DFT results

1. BiCu2O4 in C2/c, Sn_{Bi}, 1 in 4: SevenNet-0 (machine-learned potential) energy of substitution -0.69 eV
2. beta-GaS in P63/mmc, Mn substituting for Ga, 1 in 16: r2SCAN (remark: doubtful: it includes the strain energy of another functional's geometry) energy of substitution 0.67 eV
3. CsCl-type AlY, Sr_{Y}, 1 in 16: SCAN (remark: doubtful: it includes the strain energy of another functional's geometry) energy of substitution 1.08 eV
4. FeAsO4 (ferric arsenate) in C2, Mn_{Fe}, 1 in 4: r2SCAN energy of substitution -0.61 eV
5. Al4Ga3P4As3 in R3m, Te_{P} (site 2 of 4), 1 in 12: r2SCAN+rVV10 (remark: doubtful: it includes the strain energy of another functional's geometry) energy of substitution 1.55 eV
6. MgCu2SiS4 in Pmn21, Cr substituting for Cu, 1 in 8: optB88-vdW (remark: doubtful: it includes the strain energy of another functional's geometry) energy of substitution 0.77 eV
7. Ag6Sr2Ba in P6/mmm, Li_{Ag}, 1 in 18: r2SCAN energy of substitution 0.28 eV
8. LiCa2NTe in P4/mmm, Pb substituting for Li, 1 in 6: PET-OMat-S (machine-learned potential) energy of substitution 2.21 eV
9. SnFeLaSrO6 in Pc, Al_{Sn}, 1 in 4: r2SCAN (remark: not the ground state) energy of substitution -2.39 eV
10. D022 VAl3 in I4/mmm, Ga substituting for Al (site 1 of 2), 1 in 27: BEEF-vdW energy of substitution 0.17 eV
11. InZnCa in P31m, Ni_{Zn}, 1 in 9: LDA (remark: doubtful: it includes the strain energy of another functional's geometry) energy of substitution 0.47 eV
12. Mo2NbSe2Te4 in P3m1, I_{Te} (site 3 of 4), 1 in 16: PET-OMat-S (machine-learned potential) (remark: doubtful: it includes the strain energy of another functional's geometry) energy of substitution 0.66 eV
13. Sn2Mo2S7Te in Cm, W substituting for Mo, 1 in 6: HSE06 energy of substitution 0.10 eV
14. Cu2BaO2 in I41/amd, Hf_{Cu}, 1 in 12: r2SCAN+D3(BJ) energy of substitution 0.18 eV
15. Bi2Se3O10 in C2/c, As_{O} (site 4 of 5), 1 in 20: PBEsol energy of substitution 3.92 eV
16. Al7Ag2Y3 in C2/m, Zn_{Al} (6-fold site), 1 in 21: r2SCAN energy of substitution 0.24 eV